Computed values

We ran GGA-PBEsol on InBP2 in P3m1 (+1.5% biaxial strain in the (0001) plane) and found that its density of states N(E) averaged over approximately EF ± 0.2 eV is 0.156 states/eV per atom, its energy difference ΔE with respect to the unstrained lattice is 3.908 meV per atom and its avg. in-plane stress (+ = tension) is 2.387 GPa.
We ran HISS on trigonal Ca1 La1 Pb2 Pd2 in P-3m1, No. 164 and found that its density of states N(E) averaged over approximately EF ± 0.2 eV is 0.372 states/eV per atom.
When orthorhombic Ge1 Si3 W2 in Amm2, No. 38 is calculated with r²SCAN, the density of states N(E) averaged over approximately EF ± 0.2 eV is 0.084 states/eV per atom.
When rhombohedral Al4 Co1 Pt1 Rh2 in R-3m, No. 166 ((0001) biaxial strain, ε = -1%) is calculated with LDA, the density of states N(E) averaged over approximately EF ± 0.2 eV is 0.622 states/eV per atom, the spin polarisation near the Fermi level is 8.04 % and the highest spin moment of any atom is 0.385 Bohr magnetons.